wurtzite AlN (P63mc), C on N's site next to Hf on Al's site, charge -1, spin 1/2, about Cs symmetry, nucleus: Al with 1 C at 1.90 Å and 3 N at 1.90 to 1.91 Å, 3.22 Å from the atom with the most spin by PBEsol on HSE06 geometries (remark: the isotropic part lacks core polarization) -> a_iso(²⁷Al) 30.9 MHz, axial part b of the aluminum-27 hyperfine interaction (A∥ = A_iso + 2b) 0.43 MHz
α-Al2O3 (R-3c), C on Al's site next to Ge on Al's site, charge +1, spin 1/2, about C3 symmetry, nucleus: Al with 6 O at 1.82 to 2.16 Å, 2.99 Å from the atom with the most spin, mean of 3 alike by DD-PBE0 on HSE06 geometries (remark: the isotropic part lacks core polarization) -> a_iso(²⁷Al) 5.31 MHz, axial part b of the aluminum-27 hyperfine interaction (A∥ = A_iso + 2b) 1.14 MHz